Simulation summary

SevenNet-l3i5 (machine-learned potential) gives Cu4NiPd (No. 123) a shear modulus (Hill average) of 40.20 GPa, a Young's modulus (Hill average) of 111.2 GPa, an elastic constant C11 of 246.2 GPa, an elastic constant C12 of 121.1 GPa, an elastic constant C13 of 158.5 GPa and an elastic constant C33 of 151.4 GPa.

SevenNet-0 (machine-learned potential) gives SnIn2Ni3 (No. 191) a shear modulus (Hill average) of 25.84 GPa, a Young's modulus (Hill average) of 72.01 GPa, an elastic constant C11 of 153.7 GPa, an elastic constant C12 of 106.2 GPa, an elastic constant C13 of 84.93 GPa and an elastic constant C33 of 155.5 GPa.

PET-MAD-S 1.6+D3(BJ) (machine-learned potential) predicts that TiSi4C5 (No. 119) has a shear modulus (Hill average) of 121.1 GPa, a Young's modulus (Hill average) of 303.3 GPa, an elastic constant C11 of 443.5 GPa, an elastic constant C12 of 25.03 GPa, an elastic constant C13 of 139.6 GPa and an elastic constant C33 of 343.4 GPa.

EAM (force field) predicts that Cu2AgPd3 (No. 164) has a shear modulus (Hill average) of 41.41 GPa, a Young's modulus (Hill average) of 114.0 GPa, an elastic constant C11 of 230.8 GPa, an elastic constant C12 of 130.9 GPa, an elastic constant C13 of 109.1 GPa and an elastic constant C33 of 234.7 GPa.

MACE-MPA-0 (machine-learned potential) predicts that CuCaCN (No. 129) has a shear modulus (Hill average) of 59.38 GPa, a Young's modulus (Hill average) of 152.3 GPa, an elastic constant C11 of 160.1 GPa, an elastic constant C12 of 100.8 GPa, an elastic constant C13 of 73.42 GPa and an elastic constant C33 of 237.6 GPa.

DFT (PBEsol) gives LiCaCoH6 (F-43m) a shear modulus (Hill average) of 30.95 GPa, a Young's modulus (Hill average) of 76.93 GPa, an elastic constant C11 of 98.65 GPa, an elastic constant C12 of 25.48 GPa and an elastic constant C44 of 27.67 GPa.

PET-OMAD-S (machine-learned potential) gives Ti2MoAu (P4/mmm) a shear modulus (Hill average) of 50.46 GPa, a Young's modulus (Hill average) of 136.8 GPa, an elastic constant C11 of 219.5 GPa, an elastic constant C12 of 148.3 GPa, an elastic constant C13 of 111.9 GPa and an elastic constant C33 of 240.5 GPa.

PET-OMat-S (machine-learned potential) predicts that Ca4PBr5 (No. 12) has a shear modulus (Hill average) of 13.46 GPa, a Young's modulus (Hill average) of 33.25 GPa, a Poisson's ratio (Hill average) of 0.235, a longitudinal speed of sound in a polycrystal of 3.538 km/s, a transverse speed of sound in a polycrystal of 2.082 km/s and an elastic Debye temperature of 217.3 K.

DFT (PBEsol) gives Zn2SnSiBiAs3 (No. 1) a shear modulus (Hill average) of 30.54 GPa, a Young's modulus (Hill average) of 78.08 GPa, a Poisson's ratio (Hill average) of 0.279, a longitudinal speed of sound in a polycrystal of 4.110 km/s, a transverse speed of sound in a polycrystal of 2.277 km/s and an elastic Debye temperature of 258.1 K.

PET-OMAD-S (machine-learned potential) predicts that NaNbSe2 (P63/mmc) has a shear modulus (Hill average) of 38.80 GPa, a Young's modulus (Hill average) of 96.94 GPa, an elastic constant C11 of 126.7 GPa, an elastic constant C12 of 47.08 GPa, an elastic constant C13 of 32.84 GPa and an elastic constant C33 of 106.0 GPa.

MACE-MPA-0+D3(BJ) (machine-learned potential) gives chalcopyrite lithium gallium selenide a shear modulus (Hill average) of 19.03 GPa, a Young's modulus (Hill average) of 49.49 GPa, an elastic constant C11 of 56.41 GPa, an elastic constant C12 of 28.08 GPa, an elastic constant C13 of 36.61 GPa and an elastic constant C33 of 57.94 GPa.

SevenNet-l3i5 (machine-learned potential) predicts that Sr3La3P3TeSe2 (Cm) has a shear modulus (Hill average) of 28.65 GPa, a Young's modulus (Hill average) of 72.64 GPa, a highest zone-centre vibration of the computed cell of 239.5 cm⁻¹, an energy of mixing from SrLaPSe and SrLaPTe in the R3m structure of 5.570 meV/atom, a Poisson's ratio (Hill average) of 0.268 and a longitudinal speed of sound in a polycrystal of 4.349 km/s.

DFT (PBEsol) predicts that scheelite-type BaWO4 (I41/a) has a shear modulus (Hill average) of 25.12 GPa, a Young's modulus (Hill average) of 66.54 GPa, an elastic constant C11 of 98.10 GPa, an elastic constant C12 of 59.65 GPa, an elastic constant C13 of 44.13 GPa and an elastic constant C33 of 83.16 GPa.

PET-OMAD-S (machine-learned potential) gives B2NP (No. 122) a shear modulus (Hill average) of 204.6 GPa, a Young's modulus (Hill average) of 474.7 GPa, an elastic constant C11 of 472.3 GPa, an elastic constant C12 of 119.6 GPa, an elastic constant C13 of 118.1 GPa and an elastic constant C33 of 440.0 GPa.

PET-MAD-S 1.6 (machine-learned potential) predicts that MoAlC (P4/nmm) has a shear modulus (Hill average) of 62.43 GPa, a Young's modulus (Hill average) of 168.6 GPa, an elastic constant C11 of 325.9 GPa, an elastic constant C12 of 179.0 GPa, an elastic constant C13 of 121.3 GPa and an elastic constant C33 of 236.9 GPa.

SevenNet-0 (machine-learned potential) gives NaScTe2 (No. 160) a shear modulus (Hill average) of 6.31 GPa, a Young's modulus (Hill average) of 17.54 GPa, an elastic constant C11 of 42.25 GPa, an elastic constant C12 of 17.24 GPa, an elastic constant C13 of 16.94 GPa and an elastic constant C33 of 50.42 GPa.

PET-MAD-S 1.6 (machine-learned potential) gives Ga6InSb5As2 (No. 160) a shear modulus (Hill average) of 30.19 GPa, a Young's modulus (Hill average) of 75.84 GPa, an elastic constant C11 of 96.65 GPa, an elastic constant C12 of 31.77 GPa, an elastic constant C13 of 25.69 GPa and an elastic constant C33 of 107.0 GPa.

Stillinger-Weber (force field) gives ZnCd6Te7 (No. 160) a shear modulus (Hill average) of 19.92 GPa, a Young's modulus (Hill average) of 51.99 GPa, an elastic constant C11 of 75.00 GPa, an elastic constant C12 of 31.79 GPa, an elastic constant C13 of 28.17 GPa and an elastic constant C33 of 73.71 GPa.

PET-OMat-S+D3(BJ) (machine-learned potential) gives HgMg5S3Se3 (P3m1) a shear modulus (Hill average) of 15.00 GPa, a Young's modulus (Hill average) of 41.12 GPa, an elastic constant C11 of 78.63 GPa, an elastic constant C12 of 43.52 GPa, an elastic constant C13 of 37.46 GPa and an elastic constant C33 of 83.79 GPa.

SevenNet-0 (machine-learned potential) predicts that Ru6Hf2B (No. 225) has a shear modulus (Hill average) of 53.10 GPa, a Young's modulus (Hill average) of 148.2 GPa, an elastic constant C11 of 305.8 GPa, an elastic constant C12 of 201.6 GPa, an elastic constant C44 of 53.77 GPa and a Poisson's ratio (Hill average) of 0.396.

PET-OMat-S (machine-learned potential) gives SnCdMgSeS2 (No. 8) a shear modulus (Hill average) of 26.13 GPa, a Young's modulus (Hill average) of 67.74 GPa, a highest zone-centre vibration of the computed cell of 266.9 cm⁻¹, an energy of mixing from MgCdSnS3 and MgCdSnSe3 in the P3m1 structure of 4.219 meV/atom, a Poisson's ratio (Hill average) of 0.296 and a longitudinal speed of sound in a polycrystal of 4.273 km/s.

DFT (PBEsol) gives GaZnAgSe3 (No. 8) a shear modulus (Hill average) of 21.73 GPa, a Young's modulus (Hill average) of 58.30 GPa, a Poisson's ratio (Hill average) of 0.342, a longitudinal speed of sound in a polycrystal of 4.011 km/s, a transverse speed of sound in a polycrystal of 1.968 km/s and an elastic Debye temperature of 229.1 K.

PET-OMat-S (machine-learned potential) gives Sc2MgSe2Te2 (No. 1) a shear modulus (Hill average) of 6.82 GPa, a Young's modulus (Hill average) of 18.19 GPa, a Poisson's ratio (Hill average) of 0.333, a longitudinal speed of sound in a polycrystal of 2.718 km/s, a transverse speed of sound in a polycrystal of 1.359 km/s and an elastic Debye temperature of 140.3 K.

PET-OMat-S (machine-learned potential) predicts that Sn2Ru6Zr3Ge (No. 71) has a shear modulus (Hill average) of 99.99 GPa, a Young's modulus (Hill average) of 255.7 GPa, a highest zone-centre vibration of the computed cell of 236.6 cm⁻¹, an energy of mixing from ZrRu2Sn and ZrRu2Ge in the Fm-3m structure of 7.864 meV/atom, a Poisson's ratio (Hill average) of 0.278 and a longitudinal speed of sound in a polycrystal of 5.703 km/s.

PET-OMat-S (machine-learned potential) predicts that Sc6Ga2N (Fm-3m) has a shear modulus (Hill average) of 57.06 GPa, a Young's modulus (Hill average) of 138.6 GPa, an elastic constant C11 of 146.6 GPa, an elastic constant C12 of 47.87 GPa, an elastic constant C44 of 62.87 GPa and a Poisson's ratio (Hill average) of 0.214.

DFT (PBEsol) predicts that Mg2NF (No. 166) has a shear modulus (Hill average) of 32.39 GPa, a Young's modulus (Hill average) of 87.71 GPa, an elastic constant C11 of 252.3 GPa, an elastic constant C12 of 57.24 GPa and an elastic constant C13 of 36.06 GPa.

PET-OMAD-S (machine-learned potential) gives HfSiC2 (No. 186) a shear modulus (Hill average) of 56.53 GPa, a Young's modulus (Hill average) of 152.5 GPa, an elastic constant C11 of 275.7 GPa, an elastic constant C12 of 103.0 GPa, an elastic constant C13 of 123.1 GPa and an elastic constant C33 of 264.4 GPa.

DFT (PBEsol) predicts that Mg2Pb5S5Se2 (No. 160) has a shear modulus (Hill average) of 32.25 GPa, a Young's modulus (Hill average) of 82.30 GPa, an elastic constant C11 of 96.70 GPa, an elastic constant C12 of 37.78 GPa and an elastic constant C13 of 46.37 GPa.

PET-OMAD-S (machine-learned potential) predicts that GaCa3O (No. 221) has a shear modulus (Hill average) of 36.48 GPa, a Young's modulus (Hill average) of 89.06 GPa, an elastic constant C11 of 86.84 GPa, an elastic constant C12 of 36.32 GPa, an elastic constant C44 of 46.66 GPa and a Poisson's ratio (Hill average) of 0.221.

GFN1-xTB (tight binding) predicts that Ga4BAs5 (R3m) has a shear modulus (Hill average) of 31.73 GPa, a Young's modulus (Hill average) of 82.37 GPa, an elastic constant C11 of 109.3 GPa, an elastic constant C12 of 51.47 GPa, an elastic constant C13 of 38.24 GPa and an elastic constant C33 of 137.7 GPa.

SevenNet-l3i5 (machine-learned potential) gives GaRuAl (No. 47) a shear modulus (Hill average) of 51.04 GPa, a Young's modulus (Hill average) of 135.1 GPa, a Poisson's ratio (Hill average) of 0.323, a longitudinal speed of sound in a polycrystal of 5.504 km/s, a transverse speed of sound in a polycrystal of 2.813 km/s and an elastic Debye temperature of 365.1 K.

PET-OMAD-S (machine-learned potential) predicts that ordered Cd0.6Mg0.4S0.2Te0.8 (No. 160) has a shear modulus (Hill average) of 12.76 GPa, a Young's modulus (Hill average) of 34.64 GPa, an elastic constant C11 of 60.64 GPa, an elastic constant C12 of 31.03 GPa, an elastic constant C13 of 28.57 GPa and an elastic constant C33 of 66.27 GPa.